Computed values

Within AM05, Pb2CdS3 [Immm] is found to have a V/N of 23.8 Å3/atom.
B5As2P3 [R3m] was studied in GFN1-xTB (tight binding), where its VRH shear modulus G equals 132.7 GPa, its VRH Young's modulus equals 312.3 GPa, its elastic tensor component C$_{11}$ equals 353.4 GPa, its elastic tensor component C$_{12}$ equals 73.37 GPa, its elastic tensor component C$_{13}$ equals 56.42 GPa and its elastic tensor component C$_{33}$ equals 368.5 GPa.